DFT results

SiC in F$\bar{4}$3m, vanadium on the silicon sublattice at the C-core 30° Shockley partial dislocation, Burgers vector 1/6⟨112⟩, line along ⟨110⟩, glide plane (111), core structure: glide set, with its core atoms paired along the line, one defect per 12.3 Å of line by DFT-r2SCAN -> nearest-neighbor distance of V at the dislocation core, charge state 0 1.99 Å, Löwdin charge on V at the dislocation core in charge state 0 1.13 e, Hirshfeld μ(V), core site, charge state 0 0.93 μ_B, core-centre distance of the minimum-energy site, charge 0 1.4 Å, excess Voronoi volume of its most stable site in the clean dislocation core, for charge state 0 10.7 %
hydroxylated α-Al$_{2}$O$_{3}$(0001) (5.1 terminal OH/nm², 5.1 bridging OH/nm²), Si atom (in ClH2Si; bonded to 2 H and Cl, and to O of the surface) of reacted SiH2Cl2 (split into ClH3OSi (with OH from the slab, with no bond to the surface) and Cl (on Al)), coverage = 0.73/nm2 by PBEsol ΔSCF on r2SCAN+rVV10 geometries (remark: not checked against measurements; other products may be lower) -> Si 2p3/2 BE shift relative to gas-phase SiH$_{2}$Cl$_{2}$ (Si bonded to 2 H and 2 Cl) -1.47 eV
otherwise clean Si(001)-2×1, reaction SiH2Cl* → SiHCl* + H* (decomposition of an adsorbed fragment; the group's H moves to a surface Si atom that is three or more bonds from its site, and its Si atom bonds to a surface Si atom that is two bonds from its site) at the two atoms of one dimer (Si-SiH2Cl and Si-Cl), 2.36 nm² cell by rev-vdW-DF2//r2SCAN+rVV10 (remark: not checked against measurements; a bare dimer is flat rather than buckled in some state; the reference surface relaxed to a lower form) -> Δ$_{r}$E -0.28 eV
short-circuited metal-ferroelectric-metal capacitor with (001)-oriented Pca21 Hf$_{0.5}$Zr$_{0.5}$O$_{2}$ and RuAl(110) electrodes, 8 cation planes thick, ordered alloy, CsCl-type RuAl strained to fit the film, abrupt single-domain model, polarization counted from cubic fluorite, with 1/2 O added for each outermost cation at its top interface, polarized away from the top interface, at the interface that the polarization points away from by r2SCAN+rVV10 (remark: not checked against measurements) -> number of contacts per unit area between film O and electrode Al atoms 15.1 per nm², d$_{min}$(O_film–Al_electrode) 1.81 Å, average O–Al contact length (O in the film, Al in the electrode) 1.91 Å, number of contacts per unit area between film O and electrode Ru atoms 16.4 per nm², d$_{min}$(O_film–Ru_electrode) 2.05 Å, average O–Ru contact length (O in the film, Ru in the electrode) 2.23 Å
a-TiSi$_{2}$O$_{6}$, one CO molecule by transition-state theory on r2SCAN+rVV10 (remark: not checked against measurements; a learned potential made the glass; uncertain by an order of magnitude or more; a real film may be far more permeable) -> log10 of the permeability coefficient in mol/(m·s·Pa) at infinite dilution and 25 °C, median over 5 simulation cells -32.3, log10 of the permeability coefficient in mol/(m·s·Pa) at infinite dilution and 200 °C, median over 5 simulation cells -26.2, log10 of the permeability coefficient in mol/(m·s·Pa) at infinite dilution and 400 °C, median over 5 simulation cells -23.0, log10 of the permeability coefficient in mol/(m·s·Pa) at infinite dilution and 900 °C, median over 5 simulation cells -19.7
amorphous Ga$_{2}$O$_{3}$, H atom (neighbours Ga at 1.58 Å (which has 3 O), Ga at 1.73 Å (5 O); nearest O at 2.46 and 2.48 Å) at an O vacancy with one H 3.4 Å away (charge 0; as H on metal; the missing O was bonded to 3 Ga; the metals nearest to the vacant site are Ga at 2.2 Å, Ga at 2.4 Å, Ga at 2.6 Å, Ga at 3.1 Å and Ga at 3.3 Å) by DFT-r2SCAN (remark: not checked against measurements; a learned potential made the glass; this form is never the stable one in HSE06) -> ¹H a$_{iso}$ 11.5 MHz, ¹H A-tensor principal value (smallest by absolute value) 10.2 MHz, ¹H A-tensor principal value (middle by absolute value) 11.1 MHz, ¹H hyperfine interaction along the principal axis of strongest coupling 13.2 MHz
the reactant complex of the gas-phase silylation WH2Cp2 + Si2Cl6 → WH(SiCl3)Cp2 + SiHCl3, singlet by ωB97X-D3(BJ) -> W–H distance (bond broken in the reaction) 1.72 Å, Mayer bond order (MBO) of the W–H bond cleaved during the reaction 0.85, length of the Si-Si bond cleaved in the reaction 2.34 Å, Mayer index for the Si–Si bond that undergoes scission 0.89, W-Si bond distance (bond that forms during the reaction) 4.46 Å, bond order (Mayer) of the W–Si bond formed on going from reactants to products 0.00
product complex of the gas-phase ligand exchange Sb(N(CH3)2)3 + Si2H6 → SbH(N(CH3)2)2 + CH3N(CH3)SiH2SiH3, spin multiplicity 1 by ωB97X-D3(BJ) -> entropy minus the summed entropies of the isolated reactants, all at 1 bar and 298 K -173.4 J/(mol K), total Hirshfeld charge of the reactant 1 fragment 0.03 e
the reaction RhCl(CO)* → RhCl* + CO* on Rh(211) precovered with 15.0 O per nm², 1.07 nm² cell by r2SCAN+rVV10//rev-vdW-DF2 (remark: this method puts whole depositions too far uphill; the surface itself rearranges; the layer rearranges into a higher form than its reference, and a lower one may exist; an adsorbed state may be short-lived; the search may have missed a lower arrangement of the layer; the slab's lower magnetic state isn't used) -> Δ$_{r}$E for separately adsorbed species 0.23 eV
B4 ZnO, point defect Nb$_{Zn}$, ground-state configuration in each charge state by DFT-r2SCAN (remark: not checked against measurements) -> algebraically smallest eigenvalue of P$_{ij}$, the elastic dipole tensor, in the +3 charge state with E$_{F}$ at the valence-band edge (positive if the crystal expands) 14.0 eV, middle of the three eigenvalues of the elastic dipole P, charge state q = +3, Fermi level pinned at the VBM, P > 0 for expansion 20.8 eV, highest elastic dipole principal value for the defect with charge +3, Fermi level at the top of the valence band (expansion positive) 20.8 eV
wurtzite ZnS alloyed with Cd at 50% of the cation sites, unstressed, disorder represented by a single Zn$_{24}$Cd$_{24}$S$_{48}$ quasirandom cell by r2SCAN+rVV10 (remark: not checked against measurements) -> static dielectric constant perpendicular to c at fixed strain 8.58, ε$_{∥}$(0) for E ∥ c at fixed strain 9.09, ion-clamped dielectric constant perpendicular to c 5.46, optical dielectric constant along the c-axis 5.56
beta-Si$_{3}$N$_{4}$, Si$_{N}$–B$_{Si}$, nitrogen site having 3 silicon neighbours, mean distance 1.74 Å, excess of spin-up over spin-down worth 1 μB at charge -1 and 0 μB at charge -2, charge -1 relaxed to a metastable form by HISS (remark: one charge is never the lowest (negative U); the same atoms are lower as another defect; such barriers missed their lab check, and real ones can be far lower) -> classical electron capture barrier at charge -1 from the configuration coordinate diagram 0.74 eV, nonradiative electron capture barrier in the Marcus approximation, charge state -1 before capture 0.53 eV